DFT results

[RPBE] NO + bare TiN(111) (Ti-terminated) system, coverage 1.08 per nm², intact (remark: the slab's magnetism is unchecked): length of the shortest adsorbate-to-surface N-Ti bond = 1.93 Å
[PBEsol ΔSCF on r2SCAN+rVV10 geometries] clean C54 TiSi2(001) surface, C atom (bonded to 2 H, O and C) of intact adsorbed EtOH, coverage 0.64 per nm² (remark: not checked against measurements; the thin slab distorts; the surface is metastable, as it has a lower form): core-level C 1s binding-energy shift (relative to C bonded to 2 H, O and C in gaseous EtOH, after adding the adsorbate-free surface's work function) = -1.19 eV